Calculated properties

211 MAX phase Lu$_2$SnC was studied in r²SCAN, from the optical spectrum, where its Drude plasma energy ħω_p equals 4.68 eV.
perovskite Ti$_3$AlC was studied in r²SCAN, from the optical spectrum, where its Drude plasma energy ħω_p equals 3.14 eV.
Sr$_2$In in I4/mmm (wavelength: 555, thickness: 10) was studied in PBEsol, from the optical spectrum, where its Drude plasma energy ħω_p equals 3.88 eV.
Nb$_3$Au$_2$ in I4/mmm was studied in r²SCAN, from the optical spectrum, where its Drude plasma energy ħω_p equals 4.25 eV.
Within r²SCAN, from the optical spectrum, Li$_2$Pd$_2$Bi in R$\bar{3}$m is found to have a Drude plasma energy ħω_p of 5.43 eV.
Li$_7$Zn$_5$Ge$_3$ in P$\bar{4}$3m was studied in r²SCAN, from the optical spectrum, where its Drude plasma energy ħω_p equals 4.89 eV.
Within PBEsol, from the optical spectrum, ZrMoTc2 in Fm-3m (wavelength: 633, thickness: 10) is found to have a Drude plasma energy ħω_p of 4.20 eV.
Within r²SCAN, from the optical spectrum, Li$_2$PdPt in P$\bar{6}$m2 is found to have a Drude plasma energy ħω_p of 6.60 eV.
BeSbBr$_4$ in P$\bar{4}$2c was studied in r²SCAN+rVV10, from the optical spectrum, where its Drude plasma energy ħω_p equals 2.15 eV.
Within PBE, from the optical spectrum, CsMo$_3$S$_3$ in P6$_3$/m (wavelength: 633, thickness: 10) is found to have a Drude plasma energy ħω_p of 1.67 eV.
Within r²SCAN, from the optical spectrum, PdHg$_4$ in Im$\bar{3}$m is found to have a Drude plasma energy ħω_p of 4.11 eV.
Within r²SCAN+rVV10, from the optical spectrum, KNa$_2$Li$_2$Bi$_4$ in Cm is found to have a Drude plasma energy ħω_p of 2.29 eV.
Within r²SCAN, from the optical spectrum, Li3In4Ge4 in P-43m is found to have a Drude plasma energy ħω_p of 3.81 eV.
Within r²SCAN, from the optical spectrum, YNiSi in P$\bar{6}$m2 is found to have a Drude plasma energy ħω_p of 5.21 eV.
Within r²SCAN, from the optical spectrum, Mg$_5$CuHg$_3$ in P6$_3$/mcm is found to have a Drude plasma energy ħω_p of 6.33 eV.
Within r²SCAN, from the optical spectrum, Li2InGe in Fm-3m is found to have a Drude plasma energy ħω_p of 7.37 eV.